crystal & symmetry & case & functional & result \\
\hline
Ca$_2$RhLiN & P4/mmm, #123 & - & r²SCAN+D3(BJ)-ATM & calculated band gap 0.00 eV \\
Zr$_3$Ti$_3$CuSe$_2$ & P-62m, #189 & - & vdW-DF2 & volume 19.0 Å³ per atom \\
CdZn$_3$Se$_2$STe & Cm, #8 & - & LDA & electron effective mass 0.08 electron masses \\
BaMgPt$_2$Al & I-4m2, #119 & - & PET-MAD-S 1.6 (machine-learned potential) & shear modulus (Hill average) 30.16 GPa; Young's modulus (Hill average) 79.58 GPa; elastic constant C11 112.5 GPa; elastic constant C12 48.24 GPa; elastic constant C13 59.55 GPa; elastic constant C33 100.8 GPa \\
MgCdRh$_2$N$_2$ & P4/mmm, #123 & - & r²SCAN & bulk modulus 147 GPa \\
SrCa$_3$Rh & Pm-3m, #221 & - & BEEF-vdW & density of states within about 0.2 eV of the Fermi level 0.888 states/eV per atom; shear modulus (Hill average) 14.73 GPa; Young's modulus (Hill average) 36.92 GPa; elastic constant C11 50.29 GPa; elastic constant C12 12.24 GPa; elastic constant C44 12.40 GPa \\
Mo$_2$RuIr$_5$Al$_4$ & I4/mmm, #139 & -0.8% uniaxial strain along [100] & PET-MAD-S 1.6 (machine-learned potential) & lowest optical phonon at the zone centre (negative if imaginary) -110.6 cm⁻¹ \\
PtS$_2$Cl$_6$ & P-1, #2 & at 2 GPa & rVV10 & volume 23.0 Å³ per atom \\